Computed values

transition-state theory on HSE06-D3(BJ)//r2SCAN+rVV10 with a CCSD(T) cluster correction predicts that the etch step (*Si)GeH2(OH) + HCl(g) → *SiH + GeH2Cl(OH)(g) (HCl breaking the last Ge-Si back bond) on (111) surface of silicon with every outermost atom terminated by a single hydrogen atom (1.15 nm² cell) (remark: r2SCAN+rVV10 missed its lab check on barriers) has a log10 of the elementary-step rate per free surface site in s⁻¹ from the gas at p = 1 Torr and T = 25 °C of -24.7, a log10 of the elementary-step rate per free surface site in s⁻¹ from the gas at p = 1 Torr and T = 250 °C of -13.0, a log10 of the elementary-step rate per free surface site in s⁻¹ from the gas at p = 1 Torr and T = 600 °C of -6.7, a decadic logarithm of the barrier-crossing rate constant in s⁻¹ from the adsorbed state at 25 °C of -20.5, a decadic logarithm of the barrier-crossing rate constant in s⁻¹ from the adsorbed state at 250 °C of -6.5 and a decadic logarithm of the barrier-crossing rate constant in s⁻¹ from the adsorbed state at 600 °C of 1.0.